Calculated properties

| Compound | System | Method | Remark | Result |
|---|---|---|---|---|
| Mo(CO)2 adsorbed on Mo(110) already carrying 10.7 N adatoms per square nanometre | 1.12 nm² of surface per periodic cell | rev-vdW-DF2 | the surface itself rearranges; the layer has a lower arrangement that the search missed | shortest bond from adsorbate Mo to surface Mo 2.59 Å; longest Mo-C bond length within the adsorbate 2.08 Å; longest C-O bond length within the adsorbate 1.17 Å |
| MoCl5/β-Mo2N(001) (mixed Mo/N termination) | - | rev-vdW-DF2 | - | shortest bond from adsorbate Mo to surface Mo 2.95 Å; shortest bond from adsorbate Cl to surface Mo 2.42 Å; longest Mo-Cl bond length within the adsorbate 2.45 Å |